DFT results

Crystal; Symmetry; Case; Functional; Remark; Result
cubic Hf6InSb; Pm-3; Sn_{Sb}, 1 out of 4; PBEsol; -; substitution energy 0.1 eV
rhombohedral RhPt2Sn4; R-3m; -; PBEsol; -; energy of formation -0.5 eV/atom
trigonal V3CrAl2C2; P3m1; -; SevenNet-l3i5 (machine-learned potential); -; volume 12 Å³/atom
trigonal ordered Ta0.25Nb0.75Co2; P3m1; -; r2SCAN+rVV10; -; "density of states within about 0.4 eV of the Fermi level 1.175 states/eV per atom; spin polarisation near the Fermi level -16.82 %; largest spin moment on one atom 1.764 μB"
BaSn2Ge2; I4/mmm; Sr substituting for Ba, 1 in 5; MACE-MPA-0 (machine-learned potential); doubtful: it relaxed to a cell whose proportions differ from the given one's by over 8%; substitution energy 0.3 eV
trigonal Sc2Zn2O5; P-3m1; -; SevenNet-l3i5 (machine-learned potential); -; lowest optical phonon at the zone centre (negative if imaginary) 48.33 cm⁻¹
tetragonal ScCuOS; P4/nmm; (100) surface, film thickness 7.2 Å; HSE06; doubtful: the cells may differ in a second way, such as a distortion that only some of them made, so their differences needn't come from the stated change; calculated band gap 2.6 eV
monoclinic Sc2Co2RhSn2; Cm; -; r²SCAN; -; "density of states within about 0.4 eV of the Fermi level 0.586 states/eV per atom; energy of mixing from Sc2Rh3Sn2 and Sc2Co3Sn2 in the R3m structure 13.13 meV/atom"
Y3BiTe2; C2/m; (010) surface, 13.0 Å film; r2SCAN+SOC; doubtful: it includes the strain energy of another functional's geometry; surface energy 0.7 J/m2
monoclinic ordered Cd0.8Hg0.2O; C2/m; (100) surface, film thickness 19.3 Å; HSE06; -; ionization energy 5.3 eV
tetragonal Hf2Rh2Au; P4/mbm; (100) surface, film thickness 3.7 Å; HLE17; -; work function 4.8 eV
tetragonal Mg3BN3; P4/mmm; Sb_{Mg} (5-fold site), 1 out of 24; HSE06; doubtful: the moment doesn't fit the electron count, so bands are partly filled on this k-mesh; "calculated widest gap near the Fermi level 1.317 eV; calculated gap between filled and empty levels 0.000 eV; net spin moment of the cell 0.517 μB; largest spin moment on one atom 0.057 μB"
triclinic Cs6Na3Ir3O2Cl16; P1; two solute atoms near each other; HSE06; -; "lattice constant a 9.764 Å; lattice constant b 10.07 Å; lattice constant c 9.724 Å; shortest distance between the two O atoms 2.808 Å"
rhombohedral CoAg3Al3; R3m; -; EAM (force field); without LO-TO splitting; top optical phonon 278 cm-1
orthorhombic ScNiAl2; Cmcm; (001) surface, film thickness 10.0 Å; HSE06; doubtful: it includes the strain energy of another functional's geometry; surface energy 2.1 J/m2
orthorhombic MgCdZn3Te5; Imm2; -; PET-MAD-S 1.6 (machine-learned potential); -; "shear modulus (Hill average) 19.24 GPa; Young's modulus (Hill average) 50.12 GPa; Poisson's ratio (Hill average) 0.303; longitudinal speed of sound in a polycrystal 3.602 km/s; transverse speed of sound in a polycrystal 1.916 km/s; elastic Debye temperature 203.4 K"
Ti5Ni5Ge6; Pm; neutral Ge-on-Ni antisite (site 2 of 4), 32-atom cell, from the pure elements; PBEsol; -; defect formation energy 0.3 eV
tetragonal LaZnGa3; I4mm; neutral Ga_{Zn}, 25-atom host supercell, chemical potentials taken from the elemental phases; r2SCAN+SOC; -; defect formation energy 0.1 eV
tetragonal MgLaSn; I4/mmm; (100) surface, film thickness 6.8 Å; r2SCAN+SOC; -; work function 3.3 eV
cubic Cu4Sn3Pb5; P-43m; -; r2SCAN+SOC; -; volume 24 Å³/atom
orthorhombic MgHg2Te3; Imm2; -; HSEsol; -; calculated band gap 0.8 eV
trigonal Au5Cu3Sn8; P3m1; neutral N_{i}, 48-atom host supercell, chemical potentials taken from the elemental phases; r2SCAN+SOC; doubtful: it includes the strain energy of another functional's geometry; defect formation energy 2.1 eV
monoclinic ordered Hf0.5Ti0.5Se2; Pc; -; HSE06; -; "mean distance from Hf to its 7 nearest neighbours 2.715 Å; mean distance from Ti to its 7 nearest neighbours 2.647 Å"
triclinic ordered SnS1.5Se0.5; P-1; two-dimensional structure, 2-layer stack; r2SCAN+D3(BJ); -; electron affinity 5.4 eV
WAlO4; C2/m; Pb substituting for Al, 1 in 6; DD-RSH-CAM; -; "calculated widest gap near the Fermi level 2.036 eV; calculated gap between filled and empty levels 2.036 eV; net spin moment of the cell 1 μB; largest spin moment on one atom 0.516 μB"
orthorhombic In2AlGa5Sb2As6; Fmm2; -; r²SCAN; -; volume 26 Å³/atom
monoclinic Ta2RuPt; C2/m; (001) surface, film thickness 4.8 Å; HSE06; doubtful: it includes the strain energy of another functional's geometry; surface energy 2.3 J/m2
Sr2Sn2Se3S; Cm; -; r2SCAN-L; -; hole mass (harmonic mean over directions) 0.143 m_e
orthorhombic Cu4Hg2SnGeS8; Amm2; -; PBEsol; -; volume 20 Å³/atom
rhombohedral GaBPAs; R3m; Zn_{Ga}, at a (0001) biaxial strain of -1.2% (ordered structure's axes), site fraction 1/7; WC; doubtful: it includes the strain energy of another functional's geometry; substitution energy 0.2 eV
BSe; -; two-dimensional structure; HSE06; -; ionization energy 6.2 eV
monoclinic CaMg8Al4; C2/m; neutral Mg_{i}, 26-atom supercell; MS-B86bl; -; density of states within about 0.4 eV of the Fermi level 0.382 states/eV per atom